Calculated properties

## (10-10) intermetallic MgIn5 surface (space group P-62m), 5.0 Å thick layer
PET-OMAD-S (machine-learned potential) results
specific surface energy: 0.52 J/m2

## ordered MoSSe0.5Te0.5 (space group P3m1), As_Se, 1 out of 4
DFT-LDA results
remark: doubtful: it includes the strain energy of another functional's geometry
substitution energy E_sub: 1.41 eV

## (001) CsGaS2-mC16 surface (space group C2/c), 11.0 Å thick layer
PBE+D3 results
remark: doubtful: it includes the strain energy of another functional's geometry
specific surface energy: 0.49 J/m2

## ordered Ge0.25Si0.75C (space group P3m1), B_C (site 1 of 4), 1 out of 16
DFT-LDA results
remark: doubtful: it includes the strain energy of another functional's geometry
substitution energy E_sub: 1.97 eV

## (001) B20 manganese silicide surface, 9.0 Å thick layer
DFT-LDA results
WF: 4.26 eV

## intermetallic RuCuAl12 (space group Amm2), Cd_Al (next to 9 Al and 2 Ru), 1 out of 48
r²SCAN results
substitution energy E_sub: 0.64 eV

## In3Se2S, 2D slab
GGA-PBE results
remark: doubtful
VBM depth below vacuum: 5.99 eV

## YGa3Sc6N10 (space group Pm)
HSEsol results
theoretical energy band gap: 1.86 eV